Relaxed structures from a DFT study of Ar at the Σ5 (210)[001] symmetric tilt grain boundary in bcc Mo

They can include metastable forms and reference structures, such as a clean host or a free molecule. Learned potentials proposed many of the starting structures, and made any amorphous part.

A periodic cell (ArMo145), relaxed in r2SCAN with the first 21 atoms held:
146
Lattice="12.6031 0 0 0 7.0453 0 0 0 26.1918" pbc="T T T"
Mo 9.452 1.679 0
Mo 4.401 1.765 0.131
Mo 6.965 1.769 0.29
Mo 2.405 4.184 1.033
Mo 5.536 4.225 1.046
Mo 8.645 4.182 1.039
Mo 11.814 4.15 1.012
Mo 0.781 6.439 1.406
Mo 10.29 6.401 1.434
Mo 7.126 6.347 1.508
Mo 3.927 6.376 1.476
Mo 11.779 6.347 24.684
Mo 2.375 6.376 24.716
Mo 5.52 6.439 24.786
Mo 8.614 6.401 24.758
Mo 0.765 4.225 25.146
Mo 3.897 4.184 25.158
Mo 7.091 4.15 25.18
Mo 10.26 4.182 25.152
Mo 11.94 1.769 25.902
Mo 1.901 1.765 26.061
Mo 11.827 1.42 2.275
Mo 2.439 1.408 2.365
Mo 5.542 1.387 2.479
Mo 8.671 1.393 2.451
Mo 0.822 3.528 3.023
Mo 10.252 3.526 3.039
Mo 3.986 3.535 3.061
Mo 7.105 3.53 3.086
Mo 2.393 5.666 3.691
Mo 5.546 5.657 3.738
Mo 8.7 5.656 3.72
Mo 11.851 5.667 3.659
Mo 0.816 0.697 4.393
Mo 3.965 0.698 4.436
Mo 10.282 0.692 4.421
Mo 7.124 0.694 4.456
Mo 2.395 2.836 5.123
Mo 11.849 2.836 5.105
Mo 5.551 2.839 5.184
Mo 8.7 2.834 5.167
Mo 0.823 4.941 5.803
Mo 3.975 4.944 5.826
Mo 10.277 4.937 5.816
Mo 7.129 4.946 5.856
Mo 2.402 0.006 6.52
Mo 11.854 0.006 6.5
Mo 5.554 0.004 6.574
Mo 8.709 0.002 6.554
Mo 0.824 2.11 7.215
Mo 3.977 2.116 7.245
Mo 10.282 2.11 7.243
Mo 7.136 2.108 7.267
Mo 2.408 4.224 7.905
Mo 8.715 4.218 7.947
Mo 11.859 4.219 7.899
Mo 5.563 4.218 7.965
Mo 3.986 6.348 8.638
Mo 0.837 6.358 8.62
Mo 10.283 6.355 8.643
Mo 7.131 6.35 8.688
Mo 2.408 1.412 9.338
Mo 11.864 1.399 9.347
Mo 5.556 1.39 9.405
Mo 8.705 1.389 9.389
Mo 0.828 3.533 9.986
Mo 3.974 3.548 10.026
Mo 10.303 3.518 10.023
Mo 7.151 3.514 10.057
Mo 2.4 5.646 10.609
Mo 11.867 5.66 10.635
Mo 8.779 5.649 10.718
Mo 5.653 5.637 10.77
Mo 0.793 0.732 11.517
Mo 4.035 0.755 11.451
Mo 10.236 0.664 11.635
Mo 7.119 0.614 11.692
Mo 2.363 2.785 12.047
Mo 11.848 2.832 12.045
Mo 5.507 2.885 12.065
Mo 8.719 2.877 12.064
Mo 0.672 5.155 12.739
Mo 10.732 5.287 12.988
Ar 3.144 5.914 13.104
Mo 8.159 5.291 13.195
Mo 5.62 5.157 13.455
Mo 3.938 2.784 14.143
Mo 7.057 2.832 14.148
Mo 0.794 2.878 14.128
Mo 10.183 2.878 14.129
Mo 11.786 0.609 14.498
Mo 8.669 0.659 14.553
Mo 5.509 0.733 14.676
Mo 2.268 0.757 14.736
Mo 0.653 5.635 15.424
Mo 10.125 5.644 15.469
Mo 3.902 5.644 15.586
Mo 7.038 5.656 15.556
Mo 11.751 3.511 16.135
Mo 2.323 3.546 16.168
Mo 5.469 3.532 16.206
Mo 8.598 3.514 16.17
Mo 0.742 1.387 16.787
Mo 7.039 1.395 16.844
Mo 10.197 1.385 16.801
Mo 3.892 1.412 16.855
Mo 11.775 6.347 17.502
Mo 8.622 6.353 17.548
Mo 2.316 6.348 17.554
Mo 5.465 6.356 17.572
Mo 0.74 4.215 18.229
Mo 10.192 4.216 18.243
Mo 3.895 4.222 18.289
Mo 7.048 4.215 18.294
Mo 2.322 2.116 18.947
Mo 8.621 2.108 18.949
Mo 11.765 2.105 18.925
Mo 5.475 2.108 18.976
Mo 0.747 0.001 19.617
Mo 10.196 0.002 19.637
Mo 3.899 0.004 19.672
Mo 7.051 0.005 19.692
Mo 11.776 4.944 20.336
Mo 2.328 4.943 20.366
Mo 5.482 4.94 20.388
Mo 8.629 4.937 20.373
Mo 0.749 2.836 21.009
Mo 10.202 2.834 21.025
Mo 3.904 2.833 21.067
Mo 7.053 2.834 21.088
Mo 11.781 0.693 21.736
Mo 2.337 0.697 21.757
Mo 5.485 0.695 21.799
Mo 8.624 0.692 21.77
Mo 0.758 5.655 22.454
Mo 3.911 5.664 22.5
Mo 7.057 5.668 22.533
Mo 10.207 5.656 22.472
Mo 2.319 3.534 23.131
Mo 11.803 3.529 23.106
Mo 5.482 3.527 23.169
Mo 8.655 3.526 23.152
Mo 0.759 1.385 23.714
Mo 10.233 1.395 23.741
Mo 3.861 1.406 23.826
Mo 7.072 1.421 23.917

A periodic cell (ArMo145), relaxed in r2SCAN with the first 21 atoms held:
146
Lattice="12.6031 0 0 0 7.0453 0 0 0 26.1918" pbc="T T T"
Mo 9.452 1.679 0
Mo 4.401 1.765 0.131
Mo 6.965 1.769 0.29
Mo 2.405 4.184 1.033
Mo 5.536 4.225 1.046
Mo 8.645 4.182 1.039
Mo 11.814 4.15 1.012
Mo 0.781 6.439 1.406
Mo 10.29 6.401 1.434
Mo 7.126 6.347 1.508
Mo 3.927 6.376 1.476
Mo 11.779 6.347 24.684
Mo 2.375 6.376 24.716
Mo 5.52 6.439 24.786
Mo 8.614 6.401 24.758
Mo 0.765 4.225 25.146
Mo 3.897 4.184 25.158
Mo 7.091 4.15 25.18
Mo 10.26 4.182 25.152
Mo 11.94 1.769 25.902
Mo 1.901 1.765 26.061
Mo 11.805 1.42 2.275
Mo 2.417 1.407 2.366
Mo 8.653 1.391 2.448
Mo 5.524 1.386 2.48
Mo 0.802 3.526 3.022
Mo 10.232 3.527 3.038
Mo 3.966 3.532 3.063
Mo 7.086 3.528 3.086
Mo 2.362 5.662 3.69
Mo 5.515 5.654 3.736
Mo 8.667 5.655 3.721
Mo 11.819 5.668 3.66
Mo 0.784 0.694 4.393
Mo 3.932 0.694 4.442
Mo 10.248 0.691 4.415
Mo 7.089 0.692 4.456
Mo 2.355 2.834 5.127
Mo 11.81 2.83 5.102
Mo 5.507 2.836 5.186
Mo 8.657 2.83 5.164
Mo 0.779 4.939 5.804
Mo 3.93 4.94 5.835
Mo 10.233 4.934 5.809
Mo 7.081 4.943 5.856
Mo 2.347 0.003 6.518
Mo 11.799 0.002 6.502
Mo 5.5 0.001 6.566
Mo 8.655 7.042 6.562
Mo 0.771 2.106 7.215
Mo 10.225 2.11 7.231
Mo 3.919 2.107 7.255
Mo 7.067 2.102 7.265
Mo 2.343 4.213 7.911
Mo 8.643 4.208 7.948
Mo 11.793 4.217 7.891
Mo 5.491 4.213 7.962
Mo 10.215 6.342 8.624
Mo 0.76 6.354 8.623
Mo 7.074 6.344 8.693
Mo 3.919 6.353 8.658
Mo 11.787 1.405 9.329
Mo 2.332 1.392 9.358
Mo 5.495 1.382 9.403
Mo 8.641 1.386 9.389
Mo 0.756 3.526 9.989
Mo 3.888 3.513 10.032
Mo 10.216 3.54 10.01
Mo 7.047 3.509 10.056
Mo 11.793 5.642 10.599
Mo 2.321 5.651 10.643
Mo 5.412 5.64 10.741
Mo 8.555 5.631 10.741
Mo 10.173 0.761 11.435
Mo 0.794 0.724 11.537
Mo 7.074 0.596 11.695
Mo 3.957 0.661 11.652
Mo 2.335 2.838 12.047
Mo 11.818 2.781 12.045
Mo 5.47 2.882 12.069
Mo 8.687 2.861 12.055
Mo 0.847 5.174 12.754
Mo 3.37 5.316 13.023
Ar 10.914 5.896 13.053
Mo 5.931 5.299 13.239
Mo 8.477 5.138 13.454
Mo 7.107 2.837 14.146
Mo 10.229 2.784 14.139
Mo 0.782 2.893 14.12
Mo 3.988 2.889 14.131
Mo 2.385 0.625 14.508
Mo 5.493 0.67 14.563
Mo 8.656 0.736 14.682
Mo 11.913 0.75 14.723
Mo 0.906 5.644 15.415
Mo 4.026 5.656 15.497
Mo 10.257 5.649 15.568
Mo 7.117 5.664 15.566
Mo 2.409 3.519 16.139
Mo 5.556 3.523 16.176
Mo 8.683 3.537 16.201
Mo 11.834 3.553 16.155
Mo 0.808 1.395 16.783
Mo 3.957 1.396 16.816
Mo 7.116 1.403 16.844
Mo 10.264 1.416 16.843
Mo 2.384 6.356 17.515
Mo 11.842 6.353 17.544
Mo 5.535 6.36 17.559
Mo 8.695 6.361 17.568
Mo 0.816 4.223 18.225
Mo 3.964 4.222 18.261
Mo 7.107 4.221 18.297
Mo 10.262 4.228 18.271
Mo 2.387 2.114 18.932
Mo 11.831 2.119 18.937
Mo 5.527 2.115 18.957
Mo 8.674 2.112 18.968
Mo 0.808 0.007 19.616
Mo 3.953 0.007 19.656
Mo 7.095 0.009 19.692
Mo 10.251 0.008 19.655
Mo 2.378 4.949 20.349
Mo 5.521 4.94 20.386
Mo 8.67 4.944 20.38
Mo 11.828 4.947 20.353
Mo 0.797 2.841 21.007
Mo 10.242 2.839 21.041
Mo 3.943 2.836 21.052
Mo 7.09 2.837 21.088
Mo 11.817 0.698 21.74
Mo 2.374 0.699 21.752
Mo 5.515 0.698 21.788
Mo 8.652 0.696 21.782
Mo 0.792 5.659 22.454
Mo 3.942 5.667 22.494
Mo 7.085 5.669 22.532
Mo 10.237 5.659 22.48
Mo 2.339 3.54 23.124
Mo 11.824 3.528 23.111
Mo 5.5 3.528 23.166
Mo 8.673 3.53 23.156
Mo 0.779 1.388 23.713
Mo 10.252 1.395 23.746
Mo 3.881 1.409 23.822
Mo 7.09 1.42 23.918

A periodic cell (ArMo145), relaxed in r2SCAN with the first 21 atoms held:
146
Lattice="12.6031 0 0 0 7.0453 0 0 0 26.1918" pbc="T T T"
Mo 9.452 1.679 0
Mo 4.401 1.765 0.131
Mo 6.965 1.769 0.29
Mo 2.405 4.184 1.033
Mo 5.536 4.225 1.046
Mo 8.645 4.182 1.039
Mo 11.814 4.15 1.012
Mo 0.781 6.439 1.406
Mo 10.29 6.401 1.434
Mo 7.126 6.347 1.508
Mo 3.927 6.376 1.476
Mo 11.779 6.347 24.684
Mo 2.375 6.376 24.716
Mo 5.52 6.439 24.786
Mo 8.614 6.401 24.758
Mo 0.765 4.225 25.146
Mo 3.897 4.184 25.158
Mo 7.091 4.15 25.18
Mo 10.26 4.182 25.152
Mo 11.94 1.769 25.902
Mo 1.901 1.765 26.061
Mo 11.826 1.421 2.267
Mo 2.434 1.411 2.362
Mo 8.668 1.396 2.446
Mo 5.536 1.39 2.479
Mo 0.819 3.53 3.025
Mo 10.247 3.53 3.034
Mo 3.983 3.538 3.062
Mo 7.101 3.532 3.085
Mo 11.844 5.674 3.65
Mo 2.389 5.67 3.687
Mo 5.538 5.66 3.732
Mo 8.691 5.659 3.711
Mo 0.812 0.7 4.39
Mo 3.959 0.706 4.445
Mo 10.276 0.701 4.417
Mo 7.114 0.701 4.455
Mo 2.387 2.842 5.122
Mo 11.842 2.838 5.089
Mo 5.54 2.844 5.187
Mo 8.688 2.839 5.16
Mo 0.817 4.949 5.795
Mo 3.967 4.947 5.833
Mo 10.268 4.939 5.805
Mo 7.119 4.952 5.85
Mo 2.395 0.014 6.515
Mo 8.699 0.005 6.532
Mo 11.845 0.014 6.485
Mo 5.54 0.008 6.561
Mo 0.819 2.119 7.203
Mo 10.266 2.114 7.24
Mo 3.97 2.121 7.269
Mo 7.118 2.126 7.265
Mo 2.397 4.228 7.907
Mo 8.695 4.233 7.929
Mo 11.85 4.227 7.873
Mo 5.547 4.232 7.962
Mo 0.822 6.376 8.602
Mo 10.275 6.359 8.611
Mo 3.975 6.368 8.65
Mo 7.121 6.365 8.653
Mo 8.724 1.405 9.34
Mo 11.864 1.407 9.328
Mo 2.387 1.406 9.358
Mo 5.534 1.397 9.399
Mo 0.805 3.54 9.982
Mo 3.953 3.545 10.045
Mo 10.287 3.547 10.005
Mo 7.119 3.552 10.056
Mo 2.354 5.668 10.629
Mo 11.869 5.671 10.589
Mo 8.854 5.625 10.66
Mo 5.359 5.624 10.75
Mo 10.378 0.694 11.501
Mo 0.849 0.736 11.586
Mo 3.949 0.699 11.584
Mo 8.735 2.85 12.021
Mo 11.851 2.873 12.04
Ar 7.278 0.171 12.115
Mo 2.342 2.904 12.054
Mo 5.517 2.909 12.072
Mo 0.656 5.32 12.789
Mo 10.72 5.316 12.991
Mo 3.131 5.401 13.107
Mo 8.249 5 13.321
Mo 5.585 5.105 13.433
Mo 3.945 2.836 14.141
Mo 10.204 2.824 14.12
Mo 0.781 2.92 14.112
Mo 7.049 2.782 14.21
Mo 2.281 0.642 14.527
Mo 11.832 0.607 14.502
Mo 5.402 0.684 14.749
Mo 8.717 0.675 14.775
Mo 0.764 5.621 15.383
Mo 10.168 5.628 15.492
Mo 3.91 5.648 15.571
Mo 7.038 5.683 15.593
Mo 2.344 3.519 16.146
Mo 11.773 3.515 16.13
Mo 5.491 3.522 16.214
Mo 8.609 3.523 16.19
Mo 0.748 1.38 16.769
Mo 3.907 1.388 16.841
Mo 10.196 1.378 16.807
Mo 7.056 1.392 16.896
Mo 11.787 6.347 17.514
Mo 2.317 6.354 17.534
Mo 5.479 6.342 17.605
Mo 8.636 6.334 17.595
Mo 0.755 4.215 18.222
Mo 3.902 4.212 18.288
Mo 7.057 4.213 18.316
Mo 10.21 4.207 18.252
Mo 2.328 2.113 18.936
Mo 11.789 2.11 18.926
Mo 5.48 2.105 18.984
Mo 8.634 2.105 18.97
Mo 0.758 7.045 19.617
Mo 10.212 7.044 19.644
Mo 3.905 0.002 19.675
Mo 7.058 7.042 19.71
Mo 11.789 4.941 20.34
Mo 2.333 4.941 20.357
Mo 5.485 4.932 20.404
Mo 8.639 4.931 20.391
Mo 0.758 2.834 20.999
Mo 10.214 2.83 21.035
Mo 3.906 2.83 21.068
Mo 7.058 2.829 21.102
Mo 11.79 0.691 21.736
Mo 2.34 0.694 21.753
Mo 5.487 0.693 21.803
Mo 8.629 0.69 21.783
Mo 0.764 5.652 22.453
Mo 3.913 5.662 22.502
Mo 7.061 5.666 22.543
Mo 10.214 5.654 22.476
Mo 2.322 3.532 23.13
Mo 11.806 3.526 23.108
Mo 5.485 3.522 23.176
Mo 8.659 3.524 23.16
Mo 0.761 1.385 23.71
Mo 10.237 1.392 23.746
Mo 3.864 1.404 23.827
Mo 7.077 1.419 23.924

A periodic cell (ArMo145), relaxed in r2SCAN with the first 21 atoms held:
146
Lattice="12.6031 0 0 0 7.0453 0 0 0 26.1918" pbc="T T T"
Mo 9.452 1.679 0
Mo 4.401 1.765 0.131
Mo 6.965 1.769 0.29
Mo 2.405 4.184 1.033
Mo 5.536 4.225 1.046
Mo 8.645 4.182 1.039
Mo 11.814 4.15 1.012
Mo 0.781 6.439 1.406
Mo 10.29 6.401 1.434
Mo 7.126 6.347 1.508
Mo 3.927 6.376 1.476
Mo 11.779 6.347 24.684
Mo 2.375 6.376 24.716
Mo 5.52 6.439 24.786
Mo 8.614 6.401 24.758
Mo 0.765 4.225 25.146
Mo 3.897 4.184 25.158
Mo 7.091 4.15 25.18
Mo 10.26 4.182 25.152
Mo 11.94 1.769 25.902
Mo 1.901 1.765 26.061
Mo 11.819 1.425 2.276
Mo 2.43 1.409 2.356
Mo 8.671 1.398 2.45
Mo 5.538 1.39 2.473
Mo 0.815 3.53 3.02
Mo 10.248 3.537 3.044
Mo 3.98 3.537 3.06
Mo 7.104 3.531 3.081
Mo 2.383 5.671 3.68
Mo 5.54 5.661 3.724
Mo 8.693 5.662 3.717
Mo 11.839 5.674 3.658
Mo 0.808 0.706 4.397
Mo 3.956 0.701 4.426
Mo 10.274 0.702 4.419
Mo 7.119 0.705 4.46
Mo 2.385 2.84 5.11
Mo 11.836 2.841 5.111
Mo 5.541 2.847 5.167
Mo 8.696 2.841 5.171
Mo 0.81 4.941 5.795
Mo 7.124 4.949 5.845
Mo 10.271 4.949 5.823
Mo 3.966 4.957 5.818
Mo 2.383 0.015 6.502
Mo 5.551 0.016 6.542
Mo 11.844 0.009 6.495
Mo 8.703 0.006 6.553
Mo 0.807 2.117 7.23
Mo 3.967 2.122 7.221
Mo 10.271 2.127 7.246
Mo 7.129 2.121 7.277
Mo 2.392 4.229 7.88
Mo 5.552 4.23 7.93
Mo 11.842 4.234 7.902
Mo 8.703 4.232 7.955
Mo 0.819 6.361 8.601
Mo 3.975 6.38 8.618
Mo 10.273 6.365 8.636
Mo 7.13 6.37 8.661
Mo 2.41 1.409 9.334
Mo 11.875 1.406 9.315
Mo 5.541 1.407 9.377
Mo 8.689 1.396 9.396
Mo 0.829 3.55 9.997
Mo 3.952 3.543 9.995
Mo 10.27 3.552 10.041
Mo 7.107 3.546 10.053
Mo 11.987 5.629 10.639
Mo 2.412 5.671 10.586
Mo 5.501 5.669 10.649
Mo 8.521 5.617 10.76
Mo 0.935 0.699 11.491
Mo 4.006 0.734 11.604
Mo 7.109 0.693 11.598
Mo 11.884 2.846 12.01
Mo 2.393 2.88 12.043
Ar 10.458 0.223 12.104
Mo 5.49 2.911 12.062
Mo 8.67 2.907 12.074
Mo 3.75 5.328 12.817
Mo 1.197 5.324 12.954
Mo 6.223 5.414 13.133
Mo 11.334 5.001 13.277
Mo 8.684 5.115 13.433
Mo 0.75 2.836 14.111
Mo 7.089 2.84 14.145
Mo 3.932 2.925 14.12
Mo 10.189 2.787 14.209
Mo 2.372 0.606 14.508
Mo 5.425 0.657 14.546
Mo 8.544 0.685 14.741
Mo 11.866 0.675 14.767
Mo 3.922 5.626 15.408
Mo 0.716 5.63 15.469
Mo 7.049 5.652 15.584
Mo 10.179 5.686 15.577
Mo 2.322 3.517 16.134
Mo 5.491 3.517 16.163
Mo 8.632 3.525 16.213
Mo 11.757 3.53 16.174
Mo 0.744 1.382 16.793
Mo 3.898 1.383 16.789
Mo 7.05 1.389 16.851
Mo 10.201 1.396 16.881
Mo 2.335 6.348 17.518
Mo 8.622 6.346 17.599
Mo 11.786 6.339 17.577
Mo 5.463 6.353 17.553
Mo 0.76 4.211 18.24
Mo 3.905 4.215 18.246
Mo 7.043 4.213 18.303
Mo 10.203 4.218 18.293
Mo 2.34 2.113 18.931
Mo 5.474 2.113 18.956
Mo 8.621 2.107 18.978
Mo 11.785 2.108 18.95
Mo 0.769 0.003 19.63
Mo 3.908 0 19.644
Mo 7.043 0.003 19.694
Mo 10.202 7.042 19.677
Mo 2.341 4.942 20.352
Mo 5.479 4.936 20.383
Mo 8.626 4.936 20.395
Mo 11.79 4.938 20.364
Mo 0.766 2.834 21.015
Mo 3.907 2.832 21.043
Mo 7.049 2.83 21.093
Mo 10.205 2.833 21.053
Mo 11.789 0.692 21.746
Mo 2.348 0.694 21.753
Mo 5.482 0.695 21.79
Mo 8.619 0.691 21.788
Mo 0.767 5.653 22.459
Mo 3.915 5.661 22.49
Mo 7.055 5.668 22.534
Mo 10.21 5.654 22.491
Mo 2.323 3.535 23.127
Mo 11.808 3.523 23.117
Mo 5.482 3.526 23.166
Mo 8.655 3.525 23.162
Mo 0.765 1.383 23.717
Mo 3.866 1.405 23.819
Mo 10.236 1.393 23.75
Mo 7.074 1.42 23.92

A periodic cell (ArMo145), relaxed in r2SCAN with the first 21 atoms held:
146
Lattice="12.6031 0 0 0 7.0453 0 0 0 26.1918" pbc="T T T"
Mo 9.452 1.679 0
Mo 4.401 1.765 0.131
Mo 6.965 1.769 0.29
Mo 2.405 4.184 1.033
Mo 5.536 4.225 1.046
Mo 8.645 4.182 1.039
Mo 11.814 4.15 1.012
Mo 0.781 6.439 1.406
Mo 10.29 6.401 1.434
Mo 7.126 6.347 1.508
Mo 3.927 6.376 1.476
Mo 11.779 6.347 24.684
Mo 2.375 6.376 24.716
Mo 5.52 6.439 24.786
Mo 8.614 6.401 24.758
Mo 0.765 4.225 25.146
Mo 3.897 4.184 25.158
Mo 7.091 4.15 25.18
Mo 10.26 4.182 25.152
Mo 11.94 1.769 25.902
Mo 1.901 1.765 26.061
Mo 11.818 1.42 2.265
Mo 2.425 1.412 2.366
Mo 8.66 1.395 2.443
Mo 5.527 1.391 2.478
Mo 0.81 3.531 3.021
Mo 10.239 3.528 3.036
Mo 3.97 3.541 3.066
Mo 7.088 3.53 3.08
Mo 11.83 5.673 3.65
Mo 2.373 5.67 3.69
Mo 5.522 5.661 3.732
Mo 8.675 5.66 3.707
Mo 0.795 0.705 4.399
Mo 3.94 0.705 4.439
Mo 10.259 0.696 4.407
Mo 7.096 0.704 4.46
Mo 2.37 2.841 5.133
Mo 8.67 2.842 5.148
Mo 11.822 2.838 5.091
Mo 5.513 2.845 5.187
Mo 0.793 4.939 5.797
Mo 7.088 4.948 5.844
Mo 10.244 4.949 5.802
Mo 3.938 4.953 5.839
Mo 2.36 0.007 6.516
Mo 8.663 0.012 6.528
Mo 11.821 0.013 6.486
Mo 5.51 0.008 6.56
Mo 0.791 2.116 7.233
Mo 10.239 2.118 7.21
Mo 3.932 2.127 7.258
Mo 7.08 2.12 7.274
Mo 2.363 4.232 7.916
Mo 8.661 4.228 7.917
Mo 11.814 4.226 7.874
Mo 5.508 4.234 7.963
Mo 0.78 6.361 8.605
Mo 3.93 6.365 8.646
Mo 10.231 6.376 8.608
Mo 7.078 6.369 8.656
Mo 2.329 1.403 9.333
Mo 11.793 1.407 9.329
Mo 5.517 1.399 9.399
Mo 8.666 1.405 9.364
Mo 0.76 3.548 10.002
Mo 7.094 3.546 10.048
Mo 10.241 3.54 9.986
Mo 3.927 3.55 10.05
Mo 8.697 5.669 10.639
Mo 11.785 5.67 10.586
Mo 2.198 5.627 10.652
Mo 5.691 5.625 10.75
Mo 0.672 0.704 11.499
Mo 7.1 0.694 11.587
Mo 10.203 0.732 11.593
Mo 2.307 2.86 12.02
Mo 11.792 2.878 12.043
Ar 3.783 0.163 12.106
Mo 5.524 2.905 12.069
Mo 8.698 2.893 12.056
Mo 10.39 5.315 12.799
Mo 0.328 5.34 12.975
Mo 7.91 5.378 13.113
Mo 2.784 5.014 13.32
Mo 5.447 5.1 13.435
Mo 0.819 2.836 14.115
Mo 7.078 2.828 14.143
Mo 10.239 2.916 14.116
Mo 3.974 2.784 14.205
Mo 8.736 0.639 14.534
Mo 11.786 0.608 14.504
Mo 2.294 0.677 14.762
Mo 5.615 0.685 14.754
Mo 10.243 5.62 15.39
Mo 0.841 5.632 15.486
Mo 7.103 5.645 15.572
Mo 3.978 5.686 15.592
Mo 11.836 3.516 16.129
Mo 2.401 3.527 16.181
Mo 5.52 3.522 16.216
Mo 8.664 3.515 16.156
Mo 0.808 1.382 16.797
Mo 7.102 1.385 16.848
Mo 10.255 1.379 16.775
Mo 3.952 1.395 16.89
Mo 11.821 6.348 17.514
Mo 8.689 6.35 17.544
Mo 2.37 6.338 17.584
Mo 5.533 6.342 17.606
Mo 0.795 4.208 18.244
Mo 10.25 4.215 18.229
Mo 3.953 4.216 18.307
Mo 7.108 4.211 18.298
Mo 8.673 2.109 18.948
Mo 11.811 2.111 18.923
Mo 2.368 2.108 18.958
Mo 5.527 2.104 18.985
Mo 0.785 0 19.633
Mo 10.24 7.043 19.626
Mo 7.101 0.001 19.692
Mo 3.948 7.043 19.694
Mo 11.812 4.941 20.34
Mo 2.365 4.937 20.378
Mo 5.524 4.931 20.404
Mo 8.67 4.935 20.371
Mo 0.78 2.831 21.018
Mo 10.236 2.832 21.016
Mo 3.939 2.831 21.079
Mo 7.092 2.829 21.09
Mo 11.806 0.692 21.736
Mo 2.365 0.692 21.764
Mo 5.517 0.692 21.804
Mo 8.655 0.691 21.772
Mo 0.782 5.651 22.46
Mo 3.937 5.66 22.513
Mo 7.086 5.667 22.533
Mo 10.232 5.653 22.468
Mo 2.334 3.529 23.138
Mo 11.819 3.526 23.108
Mo 5.5 3.521 23.176
Mo 8.673 3.526 23.151
Mo 0.773 1.381 23.718
Mo 10.248 1.393 23.738
Mo 3.877 1.403 23.832
Mo 7.092 1.419 23.919

A periodic cell (ArMo145), relaxed in r2SCAN with the first 21 atoms held:
146
Lattice="12.6031 0 0 0 7.0453 0 0 0 26.1918" pbc="T T T"
Mo 9.452 1.679 0
Mo 4.401 1.765 0.131
Mo 6.965 1.769 0.29
Mo 2.405 4.184 1.033
Mo 5.536 4.225 1.046
Mo 8.645 4.182 1.039
Mo 11.814 4.15 1.012
Mo 0.781 6.439 1.406
Mo 10.29 6.401 1.434
Mo 7.126 6.347 1.508
Mo 3.927 6.376 1.476
Mo 11.779 6.347 24.684
Mo 2.375 6.376 24.716
Mo 5.52 6.439 24.786
Mo 8.614 6.401 24.758
Mo 0.765 4.225 25.146
Mo 3.897 4.184 25.158
Mo 7.091 4.15 25.18
Mo 10.26 4.182 25.152
Mo 11.94 1.769 25.902
Mo 1.901 1.765 26.061
Mo 11.823 1.417 2.281
Mo 2.431 1.403 2.366
Mo 8.664 1.387 2.45
Mo 5.534 1.388 2.492
Mo 0.814 3.522 3.025
Mo 10.243 3.521 3.038
Mo 3.975 3.533 3.069
Mo 7.097 3.525 3.086
Mo 5.53 5.649 3.739
Mo 2.379 5.663 3.713
Mo 8.686 5.652 3.735
Mo 11.837 5.66 3.66
Mo 0.8 0.689 4.408
Mo 3.949 0.688 4.444
Mo 10.27 0.683 4.426
Mo 7.105 0.687 4.46
Mo 2.379 2.814 5.139
Mo 11.832 2.828 5.121
Mo 5.528 2.832 5.198
Mo 8.68 2.812 5.168
Mo 0.802 4.921 5.804
Mo 3.952 4.931 5.846
Mo 10.261 4.919 5.814
Mo 7.106 4.93 5.858
Mo 11.835 7.027 6.51
Mo 2.366 7.034 6.564
Mo 5.527 7.037 6.574
Mo 8.695 7.03 6.584
Mo 0.798 2.104 7.231
Mo 10.261 2.101 7.241
Mo 3.944 2.1 7.267
Mo 7.109 2.099 7.278
Mo 2.376 4.193 7.926
Mo 8.685 4.189 7.943
Mo 11.833 4.222 7.936
Mo 5.529 4.208 7.972
Mo 0.83 6.336 8.595
Mo 10.228 6.331 8.603
Mo 3.977 6.343 8.669
Mo 7.08 6.343 8.679
Mo 11.831 1.435 9.299
Mo 2.373 1.382 9.407
Mo 5.526 1.357 9.427
Mo 8.681 1.378 9.423
Mo 0.787 3.509 10.018
Mo 3.959 3.493 10.032
Mo 7.089 3.494 10.042
Mo 10.262 3.501 10.026
Mo 2.423 5.593 10.628
Mo 8.627 5.586 10.647
Mo 5.524 5.594 10.841
Ar 11.813 6.188 10.973
Mo 4.043 0.628 11.725
Mo 6.997 0.622 11.74
Mo 9.901 0.735 11.822
Mo 1.133 0.75 11.803
Mo 11.824 2.724 12.05
Mo 2.368 2.893 12.067
Mo 5.518 2.917 12.096
Mo 8.67 2.888 12.077
Mo 0.578 5.19 12.819
Mo 10.495 5.177 12.878
Mo 3.012 5.395 13.152
Mo 8.047 5.372 13.173
Mo 5.524 5.3 13.409
Mo 0.812 2.929 14.123
Mo 10.197 2.916 14.133
Mo 3.964 2.885 14.158
Mo 7.053 2.878 14.164
Mo 11.807 0.61 14.506
Mo 2.347 0.701 14.543
Mo 5.502 0.722 14.611
Mo 8.657 0.7 14.561
Mo 0.8 5.652 15.354
Mo 10.193 5.652 15.383
Mo 3.935 5.677 15.573
Mo 7.071 5.678 15.58
Mo 11.801 3.537 16.127
Mo 2.372 3.53 16.161
Mo 5.502 3.539 16.207
Mo 8.627 3.526 16.176
Mo 0.768 1.389 16.765
Mo 3.924 1.409 16.833
Mo 7.074 1.408 16.844
Mo 10.226 1.388 16.781
Mo 2.337 6.37 17.522
Mo 8.658 6.367 17.539
Mo 11.8 6.362 17.5
Mo 5.501 6.367 17.574
Mo 0.772 4.235 18.205
Mo 10.226 4.234 18.218
Mo 3.926 4.231 18.284
Mo 7.077 4.228 18.297
Mo 2.346 2.121 18.929
Mo 8.649 2.118 18.943
Mo 11.797 2.12 18.904
Mo 5.499 2.117 18.968
Mo 0.769 0.011 19.607
Mo 10.222 0.009 19.62
Mo 3.921 0.014 19.667
Mo 7.077 0.012 19.686
Mo 2.345 4.953 20.35
Mo 11.798 4.95 20.326
Mo 5.5 4.945 20.388
Mo 8.652 4.947 20.366
Mo 0.767 2.844 20.994
Mo 10.221 2.842 21.013
Mo 3.919 2.842 21.059
Mo 7.072 2.84 21.084
Mo 2.35 0.703 21.748
Mo 11.796 0.702 21.722
Mo 5.498 0.701 21.793
Mo 8.639 0.699 21.768
Mo 0.771 5.661 22.448
Mo 3.923 5.67 22.498
Mo 7.072 5.675 22.53
Mo 10.222 5.663 22.465
Mo 2.326 3.539 23.124
Mo 8.665 3.535 23.147
Mo 11.812 3.534 23.1
Mo 5.492 3.53 23.168
Mo 0.765 1.39 23.709
Mo 10.241 1.4 23.737
Mo 3.869 1.412 23.824
Mo 7.086 1.425 23.917
